Simulation summary

TaN (P-6m2), freestanding 3.03-nm-thick (0001)-oriented thin film, 21 atomic planes, both outermost planes Ta, [11-20] transport at 300 K, from projections onto atom-centered spheres
functional: r²SCAN
remark: magnetic here, unlike the bulk, perhaps spuriously; functionals differ widely on its moments; another spin state competes
fraction of the ballistic conductance carried by surface states (more than 75% of their weight within 5 Å of the surface): 87 %

rhombohedral LaAlO3 (R-3c), Ti on Al's site
functional: DD-RSH-CAM
remark: this method missed its lab check
maximum stable charge state, q_max: 1 e
q_min (lowest stable charge state): -1 e

C (Fd-3m), vacancy of C next to interstitial H, net spin 0 μB at charge +1 and 1 μB at charge 0
functional: HISS
remark: may be a broken-symmetry spin state; such values missed their lab check
PL band width W(0 K) for electron capture by the +1 state: 0.35 eV

B at the Σ13 (510)[001] STGB in bcc W, Γ = 1/0.77 atoms/nm²
functional: r²SCAN
remark: not checked against measurements
FS segregation energy with the solute in its most stable site on either fracture surface, interstitial site in bulk W as zero (negative = bound): -4.09 eV

Sn at one Si site 0.3 Å deep in the Si-terminated C49-TiSi2(021) slab, axes labelled so that a < c < b
functional: BEEF-vdW on rescaled rev-vdW-DF2 geometries
remark: the same calculation in rev-vdW-DF2 missed its lab check on pure metals; the real surface would probably be partly covered by its own adatoms
substitution energy referenced to solid α-Sn and solid Si: -0.46 eV
seg. energy (ref. like site at depth 5.1 Å, negative favors this site): -1.91 eV

NiI adsorbed on Al-terminated NiAl(100)
functional: rev-vdW-DF2
remark: this method missed its lab check
formation energy referenced to solid Ni and gas-phase HI and H2: -2.54 eV

regular Ge-Ge bond with added H near the interface of nitrided GeO2 on Ge(001), 1.1 Å from interface 2 on the Ge side
functional: TASK
remark: one site in one model; a metastable level in HSE06; the passivant doesn't stay bonded at the defect; the defect moves or rebonds away from this site; the same calculation in HSE06 missed its lab check
E(+1/0) − EV, with EV of Ge: 0.29 eV

near-interface V_P, fully strained (pseudomorphic) In0.5Ga0.5As on InP(001), InP side of interface 1, depth 2.3 Å, 4 In first neighbours
functional: TASK
remark: one site in one model; a metastable level in HSE06; the same calculation in HSE06 missed its lab check
(+1/0) charge transition level above the VBM of In0.5Ga0.5As: 0.54 eV
(0/-1) charge transition level above the VBM of In0.5Ga0.5As: 0.38 eV